the gas-phase ligand exchange RhCl3 + SiH3N(CH3)2 → Rh(N(CH3)2)Cl2 + SiH3Cl
functional: ωB97M-V//ωB97X-D3(BJ)
remark: not checked against measurements; the saddle lies below the separated products; a ground state's spin is unsure; part of the path wasn't followed, so the barrier may be higher
transition-state enthalpy at 298 K (relative to the separated reactants, singlet path): -116.8 kJ/mol

ligand-exchange pathway from B(CH2CH3)(CH3)2 + Zn(C2H5)2 to B(CH2CH3)2(CH3) + Zn(C2H5)(CH3) in the gas phase
functional: ωB97M-V//ωB97X-D3(BJ)
remark: not checked against measurements
transition-state enthalpy at 298 K (relative to the separated reactants, singlet path, step 1 of 2): 13.1 kJ/mol

the gas-phase ligand exchange Rh(hfac)(CO)2 + AlH(CH3)2 → RhH(CO)2 + Al(hfac)(CH3)2, hfac: hexafluoroacetylacetonate
functional: PW6B95-D3(BJ)//ωB97X-D3(BJ)
remark: not checked against measurements
transition-state enthalpy at 298 K (relative to the separated reactants, singlet path, step 2 of 2): -123.5 kJ/mol